formula, symmetry, system, theory, remark, result
Al3Ir, P6_3/mmc, "unsupported (10-10) film with a thickness of 1.2 nm, made, 10 atomic layers, both faces Al-terminated", r2SCAN, this method missed its lab check on elements' work functions; partly reconstructed from the ideal cut, WF 4.19 eV
pristine Rh(111), -, "ordered monolayer of the thiol C2H6S (R-SH → RS* + ½ H2, R = ethyl)", rev-vdW-DF2, this kind of calculation missed its lab check, "most stable coverage by energy per molecule (among 4.02, 4.6 and 5.36) 4.02 molecules/nm²"
amorphous Si3N4 with 4.3 NH2 and 4.3 NH per nm², -, "etch step (*N)3Si(NH2) + HCl(g) → (*N)3SiCl + NH3(g) (HCl replacing NH2), at the Si that starts bonded to N at 1.72, N at 1.75, N at 1.77 and N at 1.77 Å, whose 1.72 Å bond breaks, 1.16 nm² cell", transition-state theory on rev-vdW-DF2//r²SCAN+rVV10, "r2SCAN+rVV10 missed its lab check on barriers; a higher saddle may lie on the way; its edge-sharing tetrahedra may be unusually reactive; one patch of a glass that a learned potential made; one site of one small amorphous model; the saddle covers only a later part of the step; the surface is metastable, as it has a lower form", log10(r/s⁻¹) for barrier crossing per vacant site from the gas at 1 Torr and 600 °C -0.4; log10 of the rate constant in s⁻¹ for reaction from the adsorbed state at 25 °C -15.1; log10 of the rate constant in s⁻¹ for reaction from the adsorbed state at 250 °C -2.9; log10 of the rate constant in s⁻¹ for reaction from the adsorbed state at 600 °C 3.7
"the aqueous cleavage of the Si-C bond of Si(OH)3-CH2F (a cluster model of a low-k film, as made or after a plasma) by F⁻", -, "3 further explicit waters, etchant at 1 mol/L, associative path", DLPNO-CCSD(T)/CBS//B3LYP-D4 plus ωB97M-V/SMD solvation, this method missed its lab check, "free energy of activation ΔG_act (25 °C, max. rise from reactants or any prior minimum) 127.2 kJ mol⁻¹; log10 of the pseudo-first-order Eyring rate constant per bond in s⁻¹ at 25 °C and 1 mol/L etchant -9.5"
zinc-blende InP, F-43m, "C on P's site next to Cd on In's site, charge -1, spin 1/2, about C3v symmetry, nucleus: C with 3 In at 2.23 Å, part of the defect and with the most spin", r²SCAN on HSE06 geometries, -, local spin population from Voronoi analysis 0.667 electrons
amorphous gallium zinc oxide with an atomic Ga:Zn ratio of 1:1, -, "O atom (bonded to 2 Ga and 2 Zn; 3.83 Å from the defect) at interstitial H (charge -1; as a hydroxyl; nearest metals Zn at 2.2 Å, Ga at 2.5 Å, Zn at 2.5 Å, Zn at 2.7 Å and Ga at 3.0 Å)", r2SCAN, "such values missed their lab check; a learned potential made the glass; metals trap two of the electrons; the sign means little, as η is near 1", C_Q(¹⁷O) -3.33 MHz; EFG asymmetry parameter η 0.96
otherwise H-passivated Si(001)-(2 × 1) surface, -, "reaction SnH3* + H* → SnH2* + H2(g) (elimination from an adsorbed fragment; the group's H leaves with the other site's H) at the two atoms of one dimer (Si-SnH3 and Si-H), 2.36 nm² cell", r²SCAN+rVV10, not checked against measurements; a state may be no true minimum; the path's product lies well above the lowest, surface reaction energy before desorption of the gaseous product 1.99 eV; gaseous product desorption energy 0.03 eV
[Cr(C4H3O6)(H2O)3] in water, -, "octahedral, quartet, ligand bound by 1 alcohol O and 2 carboxyl O, protonated at alcohol O; ligand, in any protonation state: L-tartrate", ωB97M-V/SMD//B3LYP-D4 with 12 explicit outer waters, -, net intrinsic atomic orbital charge of the outer-sphere water molecules 0.18 e